Calculated properties

compound	case	theory	remark	BE(Ga 2p3/2) relative to E_vac of the surface prior to adsorption (single-line experimental calibration) [eV]
GaN(10-10), with one F on each top Ga and one H on each top N	surface Ga atom (bonded to 3 N, and to O of the adsorbate; 1.6 Å below the adsorbate-free surface's top heavy atom) beside reacted MoO2Cl2 (turned into Cl2FMoO2 (with F from the slab, on F and Ga)), coverage 1.01 per nm²	HSE06 ΔSCF on r2SCAN+rVV10 geometries	its lab check passed, but had no case like this; its calibration, in a metal, may not carry over; other products may be lower	1123.97
adsorbate-free β-Ga2O3(010)	surface Ga atom (bonded to 4 O; 0.1 Å below the adsorbate-free surface's top heavy atom; one of 2 alike) beside reacted B2H6 (split into B2H5 (on O) and H (on Ga)), adsorbed at a surface density of 0.73 × 10¹⁴ per cm²	r2SCAN ΔSCF on r2SCAN+rVV10 geometries	its lab check passed, but had no case like this; the surface is metastable, as it has a lower form; its calibration, in a metal, may not carry over; other products may be lower	1123.23
bare GaAs(110) surface	surface Ga atom (bonded to 3 As, and to I of the adsorbate; 0.2 Å below the adsorbate-free surface's top heavy atom) beside reacted SiH2I2 (split into H2ISi (on As) and I (on Ga)), adsorbed at a surface density of 0.74 × 10¹⁴ per cm²	HSE06 ΔSCF on r2SCAN+rVV10 geometries	its lab check passed, but had no case like this; its calibration, in a metal, may not carry over; other products may be lower	1122.04